Calculated properties

[DFT (PBEsol)] Cr2ZnC (R-3m), (11-20) surface plane, film 7.0 angstroms in thickness: surface energy = 2.75 J m-2
[PET-OMat-S (machine-learned potential)] KMoPO5Cl (P4/nmm), (1 0 0) surface plane, film 12.9 angstroms in thickness: surface energy = 0.40 J m-2